Calculated properties

formula & space group & system & functional & remark & result \\
\hline
calcium fluoride (CaF$_{2}$) & Fm-3m & Sn interstitial migration, path: the lowest for long-range travel, charge 0 & r2SCAN & depends on the cell's size; not checked against measurements & migration energy 1.14 eV \\
substitutional W–V_Al pair diffusion along the Σ3 (112)[1-10] symmetric tilt grain boundary in CsCl-type IrAl & - & - & r2SCAN & not checked against measurements; may depend on the cell's width; a path might leave an antisite behind; not relaxed in its magnetic state & migration activation energy E$_{a}$,m parallel to [11-1] 4.14 eV \\
rutile SnO2 & P42/mnm & Be migration by the interstitial mechanism, path: the lowest for long-range travel along one line, charge +2 & HSE06 & not checked against measurements & migration energy 0.77 eV; pressure derivative of the migration barrier, dE_m/dP 0.6 Å^3; biaxial strain sensitivity of the activation energy for migration, (001) plane, tension positive -48 meV/%; lower limit over orientations of the slope of hopping barrier versus tensile strain, uniaxial loading along [100] -23 meV/%; largest (most positive) strain coefficient of the migration energy among orientations, under uniaxial tension along [100] 3 meV/% \\
diffusion of the interstitial F along the Σ5 (210)[001] symmetric tilt grain boundary in fluorite NiSi2 & - & - & r2SCAN & not checked against measurements; some host atoms leave their sites in the lowest form & migration activation energy E$_{a}$,m parallel to [001] 1.33 eV; migration activation energy E$_{a}$,m parallel to [1-20] 1.33 eV; lowest-direction migration energy relative to bulk 0.35 eV; migration barrier in the easiest direction minus the bulk's, plus the segregation energy -1.78 eV \\